KLa(O2)2 (I-42d), start: r²SCAN / GW (G0W0@r²SCAN) / calculated energy band gap: 6.50 eV
rhombohedral LaTh$_{2}$O$_{4}$N (R3m) / an optimally tuned hybrid with spin-orbit coupling / calculated energy band gap: 4.13 eV
monoclinic BiSb$_{2}$Se$_{2}$ (C2/m) / HSE06 / calculated energy band gap: 0.36 eV
rhombohedral NbSeBr (R3m) / HSE06 / calculated energy band gap: 1.14 eV
tetragonal MoCr$_{2}$Si$_{6}$ (molybdenum chromium silicide) (I4/mmm) / HSE06 / calculated energy band gap: 0.00 eV
trigonal TlZnCl$_{4}$ (thallium zinc chloride) (P$\bar{3}$) / r2SCAN / calculated energy band gap: 1.67 eV
1:2 ordered perovskite Ba$_{3}$CaTa$_{2}$O$_{9}$ / DD-r²SCANH with spin-orbit coupling / calculated energy band gap: 5.76 eV
orthorhombic Eu-Ni-Ga compound EuNiGa$_{2}$ (Cmcm) / r2SCAN / calculated energy band gap: 0.00 eV
tetragonal RbAgS (rubidium silver sulfide) (I4/mmm) / r2SCAN / calculated energy band gap: 2.02 eV
tetragonal LiBaInSb$_{2}$ (lithium barium indium antimonide) (I$\bar{4}$m2) / HSE06 / calculated energy band gap: 0.46 eV
rhombohedral La$_{3}$MnAs$_{3}$O (R3m) / HSE06 / calculated energy band gap: 0.60 eV
hexagonal Ti-Ni-Al compound TiNi$_{6}$Al (P$\bar{6}$m2) / r2SCAN / calculated energy band gap: 0.00 eV